Simulation summary

Calculations on RhCoPtAl [Pmmm] (spins 120° spiral) with LDA yield a net spin moment of 0.00 μB/atom. Calculations on tungsten carbide (WC) [P4/nmm] with r2SCAN-L yield an E_form of 0.22 eV/atom. When WC (P-6m2) is measured, the formation enthalpy is -38.07 kJ/mol (298 K). With PET-OMAD-S (machine-learned potential), we obtain for AlBi3Mo4N12 [C2] an atomic volume of 14.2 Å3/atom. Calculations on Cr7Pt [I4/mmm] with SOGGA11 (remark: doubtful: it includes the strain energy of another functional's geometry) yield an E_form of 0.04 eV/atom. Calculations on PbS3 [P21/m] with r2SCAN yield a calculated band gap of 0.38 eV. Calculations on iron(II) sulfide (FeS) [P-6m2] (under 12 GPa) with PBEsol (remark: not the ground state) yield a lattice parameter a of 3.074 Å, a c lattice constant of 2.865 Å, a theoretical density of 6.226 g/cm^3, an average distance from each atom to its closest neighbor of 2.281 Å, a shortest Fe–neighbor distance in the first coordination shell of 2.281 Å and a longest Fe bond length in the first coordination shell of 2.281 Å. As measured, FeS (troilite, P-62c) at ambient pressure has a density of 4.84 g/cm³ (X-ray density). With TASK, we obtain for YIn2Ga2Sb5 [Immm] a density of states within about 0.2 eV of the Fermi energy of 0.567 states/eV per atom. With PBEsol, we obtain for AuSbAs [P213] an E_form of -0.05 eV/atom. With r2SCAN, we obtain for SrCoPdO6 [P-31m] (+2% [0001] uniaxial strain, lateral dimensions fixed) (remark: doubtful: a missing or small moment may come from starting with too little spin, or none) a density of states within about 0.4 eV of the Fermi energy of 0.625 states/eV per atom and a spin polarisation near the Fermi level of -30.09 %. With PET-MAD-S 1.6 (machine-learned potential), we obtain for Ti4Mo3 [Cm] (remark: without LO-TO splitting) a highest Γ-point phonon frequency of 264 cm⁻¹. Calculations on sodium pyrosilicate (Na6Si2O7) [P2/c] (biaxial ε_∥ = -1%, (001) plane) with PBEsol yield an E_strain of 0.606 meV/atom and a mean biaxial stress (tension positive) of -0.668 GPa. Calculations on silicon diselenide (SiSe2) [P-3m1] (biaxial ε_∥ = +1.5%, (0001) plane) with LDA yield a hole effective mass (harmonic mean over directions) of 0.772 m0, an E_strain of 5.468 meV/atom and a mean biaxial stress (tension positive) of 2.794 GPa. Calculations on trinickel silicide (Ni3Si) [Fm-3m] (constrained to the Mn3Si lattice) with HISS yield a density of states within about 0.2 eV of the Fermi energy of 0.518 states/eV per atom, a spin polarisation near the Fermi level of -40.48 % and a largest single-site spin moment (m_max) of 1.096 μ_B. Calculations on Sc3IrZn2 [I4/mmm] (biaxial ε_∥ = +2%, (001) plane) with r2SCAN yield a density of states within about 0.4 eV of the Fermi energy of 0.547 states/eV per atom, an E_strain of 7.210 meV/atom and a mean biaxial stress (tension positive) of 3.259 GPa. Calculations on CuSbSeTe [R-3m] with rSCAN yield an effective mass of electrons of 0.13 m0. With r2SCAN, we obtain for cubic tantalum carbide (under uniaxial strain of -0.8% in the [110] direction) a density of states within about 0.2 eV of the Fermi energy of 0.294 states/eV per atom, an average v_F of 10.18 10⁵ m/s, an E_strain of 1.225 meV/atom and a uniaxial normal stress (compression negative) of -4.504 GPa. With r2SCAN, we obtain for Hf4Mn [I4/m] (constrained to the Ta4Mn lattice) a density of states within about 0.2 eV of the Fermi energy of 0.830 states/eV per atom, a Hill-averaged shear modulus G_H of 71.73 GPa, a Young's modulus E in the Hill approximation of 192.7 GPa, a c11 of 292.6 GPa, a c12 of 172.4 GPa and a c13 of 141.3 GPa. Calculations on alane (AlH3) [R-3c] (under 20 GPa) with PBEsol yield a low-frequency dielectric constant of 15.0. Calculations on Ti3RuCoCu [I4/mmm] (I4/mmm-type order, 100% pairs of dissimilar atoms) with PBEsol yield a density of states within about 0.4 eV of the Fermi energy of 0.941 states/eV per atom, a spin polarisation near the Fermi level of 9.26 %, a largest single-site spin moment (m_max) of 0.582 μ_B and a relative energy E_rel (reference: P4mm ordering) of 9.795 meV/atom. With r2SCAN+D3(BJ), we obtain for ZrTaTi2V2Ru2 [P-4m2] a net spin moment of 0.00 μB/atom. Calculations on Ni2AuAl5 [P2] with r2SCAN yield a theoretical density of 6.694 g/cm^3, an average distance from each atom to its closest neighbor of 2.572 Å, a lattice parameter a of 4.643 Å, a unit cell dimension b of 5.286 Å, a c lattice constant of 4.727 Å and a lattice angle β of the conventional cell of 106.1 °. With rVV10, we obtain for C2H6I5SeTa [Cmc21] (remark: without LO-TO splitting) a highest Γ-point phonon frequency of 3083 cm⁻¹. With HLE17, we obtain for silica (SiO2) [Cc] (under +1.5% shear between [010] and [001]) (remark: doubtful) a hole effective mass (harmonic mean over directions) of 2.728 m0. Calculations on Sr2Pt4Si3 [I-4m2] (biaxial ε_∥ = -3%, (100) plane) with r2SCAN yield a density of states within about 0.2 eV of the Fermi energy of 0.559 states/eV per atom, an E_strain of 19.10 meV/atom and a mean biaxial stress (tension positive) of -5.382 GPa. With PBEsol+DMFT, we obtain for CrPt4AuP [P4/mmm] (constrained to the CrPt4CoP lattice) a maximum PM-phase persistent d-shell moment of 3.950 μ_B and a maximum instantaneous local moment of a d shell of 4.096 μ_B. Calculations on Mg2CuScS4 [Amm2] with HSE06 yield an atomic volume of 22.1 Å3/atom. Calculations on In3Ga5Se5S3 [P3m1] (biaxial ε_∥ = +0.75%, (0001) plane) with rev-vdW-DF2 yield an atomic volume of 25.7 Å3/atom. With PBEsol+D3, we obtain for Ga3AlP2As2 [Fmm2] a calculated band gap of 1.16 eV. Calculations on Ca2CrO3I [P4/nmm] (constrained to the Ca2CrO3Br lattice) with PBEsol+DMFT yield a maximum PM-phase persistent d-shell moment of 2.867 μ_B and a maximum instantaneous local moment of a d shell of 3.020 μ_B. With HSE06, we obtain for NiTi [P-3] (-1% biaxial strain in the (0001) plane) a calculated band gap of 0.00 eV. Measurements on unstrained NiTi (austenite, Pm-3m) find a band gap of 0 eV (metallic, no gap). With r2SCAN+SOC, we obtain for Pd3S [Cmcm] (+1.5% uniaxial strain along [100]) a calculated band gap of 0.00 eV. Calculations on La2InSi2 [C2/m] with PET-OMAD-S (machine-learned potential) yield an atomic volume of 24.8 Å3/atom.